| Crystal | Space group | Functional | Average partial charge on lanthanum by Bader partitioning [e] | Average partial charge on iridium by Bader partitioning [e] | Average partial charge on indium by Bader partitioning [e] |
|---|---|---|---|---|---|
| La8IrIn2 | C2/m, monoclinic | r²SCAN | 0.75 | -2.43 | -1.78 |